DFT results

## BiPbO$_2$ (P6$_3$/mmc, no. 194), cell parameters taken from AuPbO$_2$
DFT (LDA) results
density of states within about 0.2 eV of the Fermi level: 0.824 states/eV per atom

## PdNiS2 (Pmm2)
DFT (PBEsol) results
remark: doubtful
density of states within about 0.2 eV of the Fermi level: 0.258 states/eV per atom

## W3Ta (P2/m)
DFT (r2SCAN) results
density of states within about 0.2 eV of the Fermi level: 0.326 states/eV per atom
mean Fermi velocity: 7.683 10⁵ m/s

## CeNiSi2 (Cmcm), -1% biaxial strain in the (001) plane
DFT (r2SCAN) results
density of states within about 0.2 eV of the Fermi level: 0.880 states/eV per atom

## GePb$_3$C$_3$Sn (Pmm2, no. 25)
LAK results
density of states within about 0.2 eV of the Fermi level: 0.148 states/eV per atom

## Mo3Ag (P2/m), +3% uniaxial strain along [100]
RPBE results
density of states within about 0.2 eV of the Fermi level: 0.785 states/eV per atom
energy relative to the unstrained cell: 5.396 meV/atom
uniaxial stress, positive in tension: 3.221 GPa

## CsCl-type AlRh
DFT (PBEsol) results
density of states within about 0.2 eV of the Fermi level: 0.264 states/eV per atom
mean Fermi velocity: 5.559 10⁵ m/s
shear modulus (Hill average): 100.1 GPa
Young's modulus (Hill average): 259.7 GPa
Poisson's ratio (Hill average): 0.297
longitudinal speed of sound in a polycrystal: 6.493 km/s

## Ge$_2$Si$_3$C$_3$Sn$_2$ (P3m1, no. 156)
rev-vdW-DF2 results
density of states within about 0.2 eV of the Fermi level: 0.166 states/eV per atom

## delta-TiH2 (Fm-3m)
DFT (PBE) results
density of states within about 0.2 eV of the Fermi level: 0.581 states/eV per atom
mean Fermi velocity: 1.902 10⁵ m/s

## SnCdS$_2$ (P4/mmm, no. 123)
LDA (VWN) results
density of states within about 0.2 eV of the Fermi level: 0.180 states/eV per atom
mean Fermi velocity: 7.482 10⁵ m/s

## Ni$_3$TeP$_3$Cl$_3$ (R3, no. 146)
DFT (LDA) results
density of states within about 0.2 eV of the Fermi level: 0.626 states/eV per atom

## InGaNSb (P3m1, no. 156)
WC results
density of states within about 0.2 eV of the Fermi level: 0.276 states/eV per atom

## Cu2Ag5In3 (Pm), +3% biaxial strain in the (001) plane
DFT (PBE) results
density of states within about 0.2 eV of the Fermi level: 0.338 states/eV per atom
energy relative to the unstrained cell: 7.320 meV/atom
mean in-plane stress, positive in tension: 1.853 GPa

## Sc$_2$Al$_2$C$_2$Sn (R3m, no. 160)
DFT (LDA) results
density of states within about 0.2 eV of the Fermi level: 0.433 states/eV per atom

## WRe$_7$ (Pmmm, no. 47), uniaxial strain ε = +1.5% along [100]
DFT (PBEsol) results
density of states within about 0.2 eV of the Fermi level: 0.807 states/eV per atom
energy relative to the unstrained cell: 4.695 meV/atom
uniaxial stress, positive in tension: 6.739 GPa

## HfWC$_2$ (Pmm2, no. 25)
DFT (PBEsol) results
density of states within about 0.2 eV of the Fermi level: 0.732 states/eV per atom
mean Fermi velocity: 3.026 10⁵ m/s

## bcc iron, -3% (001) biaxial strain
DFT (r2SCAN) results
density of states within about 0.2 eV of the Fermi level: 0.702 states/eV per atom
mean Fermi velocity: 4.446 10⁵ m/s
spin polarisation near the Fermi level: -63.67 %
largest spin moment on one atom: 2.633 μB
experimental value: unstrained Fe (Im-3m): ordered moment = 2.2 μB (for Fe, polarized neutron diffraction)

## Hg$_2$SnSe$_2$Te (Imm2, no. 44), cell parameters taken from Pb$_2$SnSe$_2$Te
DFT (PBEsol) results
density of states within about 0.2 eV of the Fermi level: 0.369 states/eV per atom

## VZrTiN$_3$ (P3m1, no. 156)
DFT (PBEsol) results
density of states within about 0.2 eV of the Fermi level: 0.495 states/eV per atom

## LiPt (P-6m2)
DFT (r2SCAN) results
density of states within about 0.2 eV of the Fermi level: 0.293 states/eV per atom
mean Fermi velocity: 9.236 10⁵ m/s

## PdNi$_3$ (Cmmm, no. 65), uniaxial strain ε = +1% along [001]
DFT (r2SCAN) results
density of states within about 0.2 eV of the Fermi level: 0.854 states/eV per atom
spin polarisation near the Fermi level: -64.96 %
largest spin moment on one atom: 0.897 μB

## shandite-type Ni$_3$Sn$_2$S$_2$, under 10 GPa pressure
DFT (PBEsol) results
density of states within about 0.2 eV of the Fermi level: 0.463 states/eV per atom

## Co$_5$PdNi$_4$ (P3m1, no. 156)
DFT (PBE) results
density of states within about 0.2 eV of the Fermi level: 1.009 states/eV per atom
spin polarisation near the Fermi level: -67.66 %
largest spin moment on one atom: 1.810 μB

## Ti$_4$CN$_3$ (Cmmm, no. 65), -1% (100) biaxial strain
DFT (PBEsol) results
density of states within about 0.2 eV of the Fermi level: 0.345 states/eV per atom
energy relative to the unstrained cell: 3.890 meV/atom
mean in-plane stress, positive in tension: -6.510 GPa

## ZrVMoSi6 (P2)
rev-vdW-DF2 results
density of states within about 0.2 eV of the Fermi level: 0.365 states/eV per atom

## SnGe (P63/mmc), at 6 GPa
DFT (PBEsol) results
density of states within about 0.2 eV of the Fermi level: 0.465 states/eV per atom
mean Fermi velocity: 11.60 10⁵ m/s
enthalpy relative to the Pmma structure: -93.16 meV/atom

## Ti$_3$ScN (Pm$\bar{3}$m, no. 221), under 1.5 GPa pressure
DFT (PBE) results
density of states within about 0.2 eV of the Fermi level: 1.124 states/eV per atom

## Pt2Mo-type VNi$_2$ (Immm, no. 71), uniaxial strain ε = -2% along [100]
DFT (LDA) results
density of states within about 0.2 eV of the Fermi level: 0.784 states/eV per atom
mean Fermi velocity: 3.849 10⁵ m/s

## titanium carbide (P6$_3$/mmc, no. 194), +1% (10$\bar{1}$0) biaxial strain
DFT (PBEsol) results
density of states within about 0.2 eV of the Fermi level: 0.121 states/eV per atom
energy relative to the unstrained cell: 2.267 meV/atom
mean in-plane stress, positive in tension: 3.048 GPa

## KIn$_2$CAs (P4mm, no. 99), cell parameters taken from KIn$_2$CP
DFT (PBEsol) results
remark: doubtful
density of states within about 0.2 eV of the Fermi level: 0.157 states/eV per atom

## Zr$_2$TiMoN$_4$ (I$\bar{4}$m2, no. 119)
DFT (LDA) results
density of states within about 0.2 eV of the Fermi level: 0.562 states/eV per atom

## MgCu2-type ScFe$_2$
DFT (r2SCAN) results
density of states within about 0.2 eV of the Fermi level: 0.476 states/eV per atom
spin polarisation near the Fermi level: 38.30 %
largest spin moment on one atom: 2.184 μB